First-principles data

compound & space group & case & measured & functional & remark & result \\
\hline
Bi$_{4}$Pt$_{3}$Te$_{2}$(10$\bar{1}$0) & P31m & d$_{slab}$ = 18.3 Å & - & HSE06 hybrid DFT & - & work function φ 4.7 eV \\
potassium tetrafluorozincate (K$_{2}$ZnF$_{4}$) & I4/mmm & - & - & GW (G₀W₀@r2SCAN) & - & calculated max. energy gap near E$_{F}$ 8.556 eV; calculated E$_{LUMO}$ − E$_{HOMO}$ 8.556 eV \\
Al$_{3}$Ga$_{8}$(100) & C2/m & d$_{slab}$ = 4.3 Å & - & HSE06 hybrid DFT & doubtful & work function φ 4.5 eV \\
Ag$_{2}$AlCuSc$_{4}$(11$\bar{2}$0) & R$\bar{3}$m & d$_{slab}$ = 11.8 Å & - & HISS & doubtful: it includes the strain energy of another functional's geometry & surface energy γ 1.4 J/m2 \\
palladium(III) oxide (Pd$_{2}$O$_{3}$) & Cmmm & neutral V$_\text{Pd}$ (site 2 of 3), Pd-rich limit, 30-atom supercell & - & DFT (PBEsol) & - & formation energy E$_{f}$ 3.2 eV \\
Ni$_{8}$Zn$_{3}$Zr & P3m1 & Al$_\text{Zn}$ (next to 12 Ni, 1 Zn and 3 Zr), sublattice concentration 1/9 & - & DFT (PBEsol) & - & mean density of states in a window of roughly ±0.4 eV centred on E$_{F}$ 0.991 states/eV per atom \\
BaGdO$_{2}$(11$\bar{2}$0) & R$\bar{3}$m & d$_{slab}$ = 7.1 Å & - & HSE06 hybrid DFT & - & work function φ 2.5 eV \\
tantalum disilicide (TaSi$_{2}$) & P3$_{2}$12 & - & - & r2SCAN+D3(BJ)-ATM & - & mean density of states in a window of roughly ±0.4 eV centred on E$_{F}$ 0.283 states/eV per atom \\
tetragonal molybdenum digermanide & - & Al$_\text{Ge}$, sublattice concentration 1/18 & - & SevenNet-0 (machine-learned potential) & - & substitution energy -0.7 eV \\
InPd$_{2}$Sb & P2$_{1}$/c & - & - & r2SCAN meta-GGA & - & calculated E$_{gap}$ 0.0 eV \\
Zr3MoHf2Ta2C4N4 & C2/m & - & - & DFT (PBEsol) & doubtful: the cell and its end members may not have kept one structure & formation energy referenced to the C2/m phases of Zr$_{2}$HfTaC$_{2}$N$_{2}$ and Mo$_{2}$HfTaC$_{2}$N$_{2}$ -23.71 meV/atom \\
clausthalite (lead selenide) & - & Ni$_\text{Pb}$, sublattice concentration 1/16 & undoped PbSe (halite, Fm-3m): band gap = 0.26 eV (298 K) & r2SCAN+rVV10 & - & calculated max. energy gap near E$_{F}$ 0.414 eV; calculated E$_{LUMO}$ − E$_{HOMO}$ 0.414 eV \\
manganese tetrachloride (MnCl$_{4}$) & P2/c & - & - & HSE06 hybrid DFT & - & calculated max. energy gap near E$_{F}$ 1.746 eV; calculated E$_{LUMO}$ − E$_{HOMO}$ 1.746 eV; highest spin magnetic moment among all atomic sites 3.100 μB \\
LaP$_{2}$Sb(010) & Cm & d$_{slab}$ = 4.0 Å & - & PBEsol+D3(BJ) & - & IP 5.3 eV \\
Ba$_{2}$N$_{2}$Ru & I4/mmm & neutral H$_\text{i}$, 25 atoms per supercell & - & DFT (PBEsol) & - & calculated E$_{LUMO}$ − E$_{HOMO}$ 0.000 eV \\
AlGa$_{8}$Pd$_{6}$ & R$\bar{3}$ & - & - & HSE06 hybrid DFT & - & calculated E$_{gap}$ 0.0 eV \\
rock-salt indium nitride & Fm$\bar{3}$m & Hg$_\text{In}$, sublattice concentration 1/16 & - & PET-OMAD-S (machine-learned potential) & - & substitution energy 2.7 eV \\
Co$_{3}$Ni$_{3}$Si$_{4}$ & Pmm2 & Au$_\text{Ni}$ (next to 2 Co, 3 Ni and 6 Si), sublattice concentration 1/12 & - & HSE06 hybrid DFT & doubtful: it includes the strain energy of another functional's geometry & substitution energy 1.0 eV \\
BaO$_{6}$Ru$_{2}$Sr & I$\bar{4}$2m & Bi$_\text{Ru}$, sublattice concentration 1/6 & - & DFT (PBEsol) & - & substitution energy 0.3 eV \\
Mg$_{4}$NiSc$_{5}$(101) & P4/mmm & d$_{slab}$ = 12.6 Å & - & r2SCAN meta-GGA & - & mean nearest-neighbor separation 2.931 Å; slab thickness between the outermost nuclei 12.30 Å; minimum nearest-neighbour distance 2.434 Å \\
CoCu$_{3}$Ni$_{3}$(11$\bar{2}$0) & R3m & d$_{slab}$ = 6.2 Å & - & r2SCAN meta-GGA & - & magnetization M 0.6 Bohr magnetons per atom \\
C$_{6}$CrMo$_{3}$Ta$_{2}$ & P3m1 & neutral V$_\text{Mo}$ (site 2 of 3), pure-element reservoirs, 48-atom supercell & - & PET-MAD-S 1.6 (machine-learned potential) & - & formation energy E$_{f}$ 5.4 eV \\
tantalum arsenide (TaAs) & P6$_{3}$/mmc & (10$\bar{1}$0) slab, d$_{slab}$ = 11.6 Å & - & r2SCAN+SOC & - & work function φ 4.4 eV \\
Co$_{3}$Cr & Pm$\bar{3}$m & - & - & r2SCAN meta-GGA & doubtful: the cells may be in different spin or electronic states, so their differences needn't come from the stated change & G$_{H}$ 83.77 GPa; modulus of elasticity (Hill average) 193.9 GPa; second-order elastic constant C$_{11}$ 133.2 GPa; second-order elastic constant C$_{12}$ 74.96 GPa; second-order elastic constant C$_{44}$ 164.0 GPa; highest spin magnetic moment among all atomic sites 1.384 μB \\
Zn6S2Se3Te & Cm & neutral Zn vacancy (site 6 of 6), 36-atom cell & - & vdW-DF-cx & - & calculated max. energy gap near E$_{F}$ 1.581 eV; calculated E$_{LUMO}$ − E$_{HOMO}$ 0.000 eV \\
FHfS$_{2}$Tl(010) & P2$_{1}$/m & d$_{slab}$ = 7.3 Å & - & r2SCAN meta-GGA & - & electron affinity (EA) 3.4 eV \\
Mg$_{2}$Pd$_{9}$Ti & P4/mmm & - & - & AM05 & - & mean density of states in a window of roughly ±0.4 eV centred on E$_{F}$ 0.850 states/eV per atom \\
Ru2B3C & Fmm2 & - & - & r2SCAN meta-GGA & - & formation energy per atom 0.0 eV atom⁻¹ \\
Cd$_{2}$S$_{5}$Se$_{3}$Zn$_{6}$ & P3m1 & neutral V$_\text{S}$ (site 5 of 5), 48 atoms per supercell & - & DFT (PBEsol) & - & calculated max. energy gap near E$_{F}$ 0.894 eV; calculated E$_{LUMO}$ − E$_{HOMO}$ 0.894 eV \\
CuMnSeTe & Cm & neutral Cu$_\text{Mn}$, 32 atoms per supercell & - & DFT (PBEsol) & - & mean density of states in a window of roughly ±0.4 eV centred on E$_{F}$ 0.560 states/eV per atom; spin polarization ratio near the Fermi energy 7.32 %; total spin moment m$_{s}$ of the cell 3.928 μB; highest spin magnetic moment among all atomic sites 3.888 μB \\
Ag$_{4}$O$_{5}$Te(001) & I4/m & d$_{slab}$ = 5.9 Å & - & DFT (PBEsol) & - & mean density of states in a window of roughly ±0.2 eV centred on E$_{F}$ 0.247 states/eV per atom \\
In$_{2}$Pt$_{2}$Sr & P$\bar{1}$ & Ga$_\text{In}$ (4-fold site), sublattice concentration 1/12 & - & r2SCAN meta-GGA & - & unit cell dimension a 4.612 Å; cell parameter along the b axis 4.867 Å; unit-cell parameter c 10.35 Å; ⟨d$_{NN}$⟩ (dopant site, 4-fold coordination) 2.575 Å; atomic volume change ΔΩ/Ω$_{0}$ -1.123 % \\